First-principles data

We ran DFT (PBEsol) on Hg substituting for Au in InAuSb2 [P3m1] (1 in 9) and found that its D(E) averaged from about 0.4 eV below to about 0.4 eV above EF is 0.540 states/eV per atom. We ran DFT (PBE) on the (100) surface of FeCoAs2 [Pmn21] (10.2 Å film) (remark: doubtful) and found that its D(E) averaged from about 0.2 eV below to about 0.2 eV above EF is 0.848 states/eV per atom. When WGeSi [I4mm] is calculated with DFT (PBE) (remark: without LO-TO splitting), the maximum zone-center phonon frequency (no LO-TO splitting) is 357 cm^-1. We ran HSE06 hybrid DFT on the (11-20) surface of B2NP [R3m] (5.8 Å film) and found that its ionisation energy is 5.86 eV.